Simulation summary

Crystal  Space group  Case  Functional  Eb (isolated defects minus complex) for F_O^+ + F_O^+ ⇌ (F_O–F_O)^2+ [eV]  Eb (isolated defects minus complex) for F_O^- + F_O^+ ⇌ (F_O–F_O)^0 [eV]  Eb (isolated defects minus complex) for F_O^- + F_O^- ⇌ (F_O–F_O)^2- [eV]
alpha-quartz SiO2  P3221  F-F pair (F_O–F_O)  HSE06  -0.59  3.03  -0.82